First-principles data

[rev-vdW-DF2] CHCCCHCHO_ads on iridium (100): shortest interfacial C–Ir bond, adsorbate C to surface Ir = 2.03 angstrom, shortest interfacial O–Ir bond, adsorbate O to surface Ir = 2.00 angstrom, r_max(C–H), adsorbate-internal bonds = 1.10 angstrom, max. C-C bond length (adsorbate) = 1.50 angstrom, C-O bond length of the adsorbed species = 1.37 angstrom